First-principles data

Q: What does CCSD(T)//ωB97X-D3(BJ) give for gaseous PCl5 (name: phosphorus pentachloride) (remark: not checked against measurements)?
A: The adiabatic ionization energy (cation is a weakly bound complex of fragments) is 9.08 eV, the E(neutral) − E(anion) with both at the neutral equilibrium geometry is 1.35 eV, the EA (adiabatic) is 2.73 eV and the negative-ion vertical detachment energy is 3.73 eV.

Task: estimate the CCSD(T)//ωB97X-D3(BJ) result for gaseous Rh(CO)(NO) (name: carbonyl(nitrosyl)rhodium) (remark: not checked against measurements; a large triples correction; spin-contaminated).
Answer: adiabatic ionization energy (AIE) 8.68 eV

Q: What does CCSD(T)//ωB97X-D3(BJ) give for gaseous CoI2 (name: cobalt diiodide) (remark: not checked against measurements; a ground state's spin is unsure)?
A: The adiabatic ionization energy (AIE) is 9.44 eV.

Task: estimate the r²SCAN-D4//ωB97X-D3(BJ) result for gaseous FeCp(CO)2 (name: dicarbonyl(cyclopentadienyl)iron).
Answer: adiabatic ionization energy (AIE) 7.40 eV

Task: estimate the PBE0-D3(BJ)//ωB97X-D3(BJ) result for gaseous RhBr2 (name: rhodium dibromide) (remark: not checked against measurements; a ground state's spin is unsure).
Answer: adiabatic ionization energy (AIE) 9.54 eV

Q: What does B2GP-PLYP-D3(BJ)//ωB97X-D3(BJ) give for gaseous Pt(CO)4 (name: tetracarbonylplatinum) (remark: this method's mean absolute error is over its lab check's limit)?
A: The adiabatic ionization energy (AIE) is 8.51 eV.

Task: estimate the PBE0-D3(BJ)//ωB97X-D3(BJ) result for gaseous Fe(NO)2 (name: dinitrosyliron) (remark: not checked against measurements).
Answer: adiabatic ionization energy (AIE) 7.90 eV and E(neutral) − E(anion) with both at the neutral equilibrium geometry 1.55 eV

Task: estimate the ωB97M-V//ωB97X-D3(BJ) result for gaseous ZrCl2(NHtBu) (name: (tert-butylamido)dichlorozirconium) (remark: not checked against measurements).
Answer: adiabatic IP (cation undergoes rearrangement) 6.59 eV

Q: What does ωB97M-V//ωB97X-D3(BJ) give for gaseous Ti(iPr)(OMe)2 (name: isopropyldimethoxotitanium) (remark: not checked against measurements)?
A: The adiabatic IP (cation undergoes rearrangement) is 6.11 eV.

Task: estimate the ωB97M-V//ωB97X-D3(BJ) result for gaseous CH2CHCH2CH2 (remark: not checked against measurements).
Answer: adiabatic IP (cation undergoes rearrangement) 6.56 eV

Q: What does ωB97M-V//ωB97X-D3(BJ) give for gaseous RhCl4 (name: rhodium tetrachloride) (remark: not checked against measurements)?
A: The adiabatic ionization energy (AIE) is 9.99 eV, the E(neutral) − E(anion) with both at the neutral equilibrium geometry is 4.26 eV, the EA (adiabatic) is 4.90 eV and the negative-ion vertical detachment energy is 5.41 eV.

Task: estimate the r²SCAN-D4//ωB97X-D3(BJ) result for gaseous GeH2 (name: germylene) (remark: not checked against measurements).
Answer: adiabatic ionization energy (cation is a weakly bound complex of fragments) 8.90 eV, E(neutral) − E(anion) with both at the neutral equilibrium geometry 1.26 eV, EA (adiabatic) 1.30 eV and negative-ion vertical detachment energy 1.28 eV

Q: What does PBE0-D3(BJ)//ωB97X-D3(BJ) give for gaseous WSCl4 (name: tetrachlorosulfidotungsten) (remark: not checked against measurements)?
A: The adiabatic ionization energy (AIE) is 9.80 eV, the E(neutral) − E(anion) with both at the neutral equilibrium geometry is 3.18 eV, the EA (adiabatic) is 3.36 eV and the negative-ion vertical detachment energy is 3.55 eV.

Q: What does PBE0-D3(BJ)//ωB97X-D3(BJ) give for gaseous CH2NMe2 (name: dimethylaminomethyl radical)?
A: The adiabatic ionization energy (AIE) is 5.63 eV.

Q: What does r²SCAN-D4//ωB97X-D3(BJ) give for gaseous AlFCl2 (name: dichlorofluoroaluminium)?
A: The adiabatic ionization energy (AIE) is 11.39 eV.

Q: What does B2GP-PLYP-D3(BJ)//ωB97X-D3(BJ) give for gaseous AsH2 (name: arsenic dihydride)?
A: The adiabatic ionization energy (AIE) is 9.35 eV.